r2SCAN predicts that the (0001) surface of ScAlO3 (R3c) (remark: may be polar) has a surface energy per unit area of 2.0 J/m².

a fit to the RPA's screening (on r2SCAN's bands) predicts that Ba3AlHO4 (Pnma, #62) has a range-separation parameter of 1.33 Å⁻¹.